CoSc6Te2 in P-62m, #189, -0.5% uniaxial strain along [0001]; PBEsol; density of states within about 0.2 eV of the Fermi level: 1.239 states/eV per atom; energy relative to the unstrained cell: 0.176 meV/atom; uniaxial stress, positive in tension: -0.497 GPa
Hf2CN in P4/mmm, #123, +3% biaxial strain in the (100) plane, other dimensions held; r2SCAN; density of states within about 0.2 eV of the Fermi level: 0.224 states/eV per atom; mean Fermi velocity: 9.085 10⁵ m/s
TaCrN2 in P4/mmm, #123; PBE; density of states within about 0.2 eV of the Fermi level: 0.427 states/eV per atom; mean Fermi velocity: 6.392 10⁵ m/s; spin polarisation near the Fermi level: 1.34 %; largest spin moment on one atom: 2.292 μB
Pb2In3Se2 in R-3m, #166; r2SCAN+rVV10; density of states within about 0.2 eV of the Fermi level: 0.566 states/eV per atom
Fe2SSe in P21/m, -2% uniaxial strain along [100]; PBE (remark: doubtful); density of states within about 0.2 eV of the Fermi level: 0.415 states/eV per atom
MoW in R-3m, #166, at 3 GPa; LDA (remark: doubtful: the k-mesh, or the interpolation on it, may be too coarse); density of states within about 0.2 eV of the Fermi level: 0.782 states/eV per atom; mean Fermi velocity: 6.852 10⁵ m/s
TlGaSeTe in P-3m1; optB86b-vdW; density of states within about 0.2 eV of the Fermi level: 0.140 states/eV per atom
ReTaS4 in P-6m2, #187, on the lattice of TaReSe4; LDA+SOC; density of states within about 0.2 eV of the Fermi level: 0.682 states/eV per atom